Crystal	System	Method	Smallest bonded Mg–O distance [angstrom]	d_max(Mg–O) [angstrom]	Surface–adsorbate Mg–O bond length [angstrom]
bare (100) face of MgO	surface Mg atom (bonded to 5 O, and to O of the adsorbate; level with the adsorbate-free surface's top heavy atom) beside intact adsorbed H2O, areal coverage of 0.71 per square nanometer	r2SCAN+rVV10	2.06	2.20	2.19